First-principles data

SnSi₃ in No. 166 / r²SCAN+SOC / density of states within about 0.4 eV of the Fermi level 0.073 states/eV per atom
GaP(112̄0) surface in No. 166, 5.8 Å thin film / PBE+D3(BJ) / surface energy 1.11 J/m² [measured: GaP (F-43m): surface energy = 1.5 J/m² (single crystal, (110) face, indentation bend fracture)]
cattierite (CoS₂), (001) facet, 8.1 Å thin film / PBE / net moment 0.07 μB per atom
PdNi₅, film, in (100) orientation,, ~8 Å thick ({110} of the parent cubic lattice), outermost Ni replaced by Co / PBEsol / work function 4.45 eV
In2Ga3As4Sb in Cm, (010) surface, 8.4 Å film / PBEsol / surface energy 0.56 J/m²
SrCaTi₂O₆ in No. 121 / PBEsol (remark: doubtful: it includes the strain energy of another functional's geometry) / energy of formation -3.40 eV per atom
HfWC in P3m1 / r²SCAN / density of states within about 0.4 eV of the Fermi level 0.311 states/eV per atom
SnGeTe2 in R3m, (11-20) surface, 4.3 Å film / PBEsol / electron affinity 3.94 eV